Calculated properties

With HSE06 on r2SCAN geometries, we obtain for a Ga atom (bonded to 4 O; 3.92 Å from the defect) at an O vacancy (charge 0; the missing O was bonded to 1 Ga and 3 Zn; nearest metals Zn at 1.7 Å, Ga at 1.8 Å, Zn at 2.2 Å, Zn at 3.3 Å and Zn at 3.5 Å) in amorphous InGaZnO4 of low density (5.53 g/cm³) (remark: such values missed their lab check; a learned potential made the glass) a ⁷¹Ga QCC (C_Q) of 22.6 MHz. With HSE06 ΔSCF on r2SCAN+rVV10 geometries, we obtain for a Cl atom (bonded to Zr; one of 4 alike) of intact adsorbed ZrCl4 on Si0.5Ge0.5(100)-(2×1), with one H on each dimer atom (coverage 0.82 per nm²) (remark: not checked against measurements; one random arrangement of the alloy) a Cl 2p3/2 core-level shift with respect to Zr-bound Cl in gaseous ZrCl4 of -1.80 eV. With LDA, we obtain for Pbcn HfO2 with Sn on 6.25% of the cation sublattice and 1.56% of the O sublattice vacant, uncompensated (zero external stress, random alloy modelled by one Hf30Sn2O63 SQS) (remark: not checked against measurements) a relative energy (polar Pca2_1 phase = 0) of 109.3 meV per formula unit. Calculations on the complex formed by B on a lattice site and F in an interstitial position in diamond-cubic Ge (lowest formation energy configuration for each q) with DD-r2SCAN yield a lowest eigenvalue of the elastic dipole tensor in charge state 0 (positive for lattice expansion) of -5.4 eV, an intermediate principal elastic dipole component, charge 0 (sign convention: positive = expansive) of -5.4 eV and a maximum eigenvalue of the elastic dipole tensor P_ij for q = 0 (positive = expansive) of 7.8 eV. With r2SCAN-D4//ωB97X-D3(BJ), we obtain for the gas-phase dissociative electron attachment e⁻ + RuCp(CO)2 → Ru(CO)2⁻ + Cp (remark: not checked against measurements) a 0 K thermochemical threshold energy of 2.53 eV. Calculations on the reaction Ru(tmm)(CO)3 → Ru(tmm)(CO)2* + CO (Ru(tmm)(CO)3 = tricarbonyl(trimethylenemethane)ruthenium) at a full inhibitor layer of acetic acid (bound by AcOH + OH* → C2H3O2* + H2O; 0.7 per nm²) on methylated amorphous SiO2 with 2.8 × 10¹⁴ Si-CH3/cm² and 1.4 × 10¹⁴ OH/cm² (SiOCH model) (cell footprint 1.45 nm², gas pressure set to 10 Pa) with transition-state theory on HSE06-D3(BJ)//r2SCAN+rVV10 (remark: not checked against measurements; an unconfirmed saddle; one patch of a glass that a learned potential made; the slab may have a lower form; with estimated vibrations) yield an Arrhenius activation energy at 250 °C, relative to the adsorbed state of 1.76 eV, a decadic logarithm of the rate coefficient in s⁻¹ for reaction out of the adsorbed state at 250 °C of -3.8, a log10 of the reverse rate constant in s⁻¹ at 250 °C of 9.4 and a log10 of the reaction probability per surface collision at 250 °C of -16.8. With PBEsol on r2SCAN geometries, we obtain for Ge_i in CDO (SiCOH), CH3/Si = 2/3 (charge state 0, averaged over the lowest-energy site in each cell) (remark: not checked against measurements; the glass is a bond-switching model) a solution energy with respect to elemental bulk Ge of 1.90 eV and a solution energy relative to an isolated Ge atom of -2.25 eV. With transition-state theory on rev-vdW-DF2//r2SCAN+rVV10, we obtain for the reaction O-H* + MoO2Cl2 → O-MoO2Cl* + HCl at a full inhibitor layer of butanethiol (bound by BuSH + OH* → C4H9S* + H2O; 3.3 per nm²), less one molecule per cell, on a-HfO2 with a surface OH coverage of 6.7 per nm² (cell footprint 1.19 nm², gas pressure set to 10 Pa) (remark: not checked against measurements; one patch of a glass that a learned potential made; with estimated vibrations) a lg(r_net / s⁻¹) per site, competing pathways excluded, T = 250 °C of 3.0, a lg(r_net / s⁻¹) per site, competing pathways excluded, T = 400 °C of 2.1 and a lg(r_net / s⁻¹) per site, competing pathways excluded, T = 550 °C of 1.5.